DFT results

crystal	space group	system	method	theoretical E_g [eV]	measured
B₄Ni	R-3m, No. 166	(0001)-plane biaxial strain: +0.8%	LDA	0.0	-
Al₃Co₄Si	P4/mmm, No. 123	pressurized to 2.5 GPa	r2SCAN	0.0	-
gamma-TeO2	P212121	+1% uniaxial strain along [001]	rVV10	2.9	unstrained TeO2 (α, P41212): optical gap 3.75 eV
epsilon-iron	-	uniaxial strain ∥ [1-100]: +2%	HSE06	0.0	unstrained Fe (phase not stated): band gap 0 eV (a metal, no gap)
O₈Rb₂Se₂Sn	R-3m, No. 166	-	DSH	6.0	-
hexagonal Ge2Bi2Te5	P-3m1	-1.6% biaxial strain in the (0001) plane	PBE0@PBE	1.5	-
Br₆HgMn	C2/m, No. 12	-	PBEsol+DMFT	0.5	-
AgH₄C₂N₃S₂	P2₁/c, No. 14	-	HSE06+D3(BJ)	3.7	-
Cd₄S₅Sn	R-3m, No. 166	-	TPSS	0.0	-
C₃Cr₄N₃V₂	P3m1, No. 156	-	PBEsol+DMFT	0.0	-
Ni₅Pu	P6/mmm, No. 191	(0001)-plane biaxial strain: +1%	PBEsol	0.0	-
Al4BP5	I-4m2	-	HSE06	1.7	-
CoIr₉Ru₂	P4/mmm, No. 123	-	LDA (VWN)	0.0	-
HfTa2Rh3Zn6	Cmm2	-	PBEsol	0.0	-
Ir₂NiSi₂	P-3m1, No. 164	at the lattice parameters of RuIr₂Si₂	HSE06	0.0	-
In₃P₆Sc₂Y	P3m1, No. 156	-	r2SCAN	0.0	-
BiP₄Sb₃Se₄	P1, No. 1	-	HSE06+D3(BJ)	1.2	-
CuGaMg₂Se₄	I-4, No. 82	pressurized to 2 GPa	HSE06	2.4	-
ReS₃Se₃Ti₂	Cm, No. 8	at the lattice parameters of Hf₂ReS₃Se₃	r2SCAN+SOC	0.0	-
Ni₃Pb₄Pt₂	P3m1, No. 156	(0001)-plane biaxial strain: -1.5%	HSE06	0.0	-
n-decane (C₁₀H₂₂)	-	pressurized to 1.5 GPa	HSE06+D3	8.2	-
MoNb₇	P4/mmm, No. 123	(110)-plane biaxial strain: -1.5%	vdW-DF-C09	0.0	-
cubic trivanadium silicide	-	+1% strain along [110], no Poisson relaxation	PBEsol	0.0	unstrained V3Si (Pm-3n): band gap 0 eV (a metal, no gap)
ZrSPo	Pnma	+3% uniaxial strain along [100]	HSEsol	0.0	-